Simulation summary

| crystal | system | method | average Bader charge of Y [e] | average Bader charge of Zr [e] | average Bader charge of Hf [e] | average Bader charge of O [e] |
|---|---|---|---|---|---|---|
| Hf0.25Zr0.75O2:Y (Pca2₁, 6.25% cation-site substitution, 1.56% of O sites vacant for charge balance) | zero stress, one Zr23Hf7Y2O63 special quasirandom structure (SQS) | r2SCAN+rVV10 | 2.24 | 2.69 | 2.72 | -1.35 |